bare Mo(110) vs. β-Si₃N₄(0001), σ(OH) = 6.0 nm⁻², σ(NH) = 6.0 nm⁻², initial uptake of MoCl5 after the inhibitor pyridine (100 Pa; a layer with a one-molecule gap in each cell wherever it stays), precursor pressure at the surface 10 Pa by transition-state theory on optB88-vdW//r²SCAN+rVV10 (no better than guessing on published processes) (remark: r2SCAN+rVV10 missed its lab check on sticking probabilities; first steps on ideal surfaces, not a film's selectivity; the limits are for a further step that takes 1 s or no time; the slab has a lower form; this approach missed its lab check on selectivity; uptake on Mo(110) may be too high; uptake on hydroxylated Si3N4 may be too high) -> lower limit of log10(uptake rate on Mo(110) / uptake rate on hydroxylated Si₃N₄) at 250 °C 0.0, lower limit of log10(uptake rate on Mo(110) / uptake rate on hydroxylated Si₃N₄) at 550 °C 1.6, upper limit of lg of the ratio of uptake rates, Mo(110) over hydroxylated Si₃N₄, at 250 °C 4.1, upper limit of lg of the ratio of uptake rates, Mo(110) over hydroxylated Si₃N₄, at 550 °C 4.2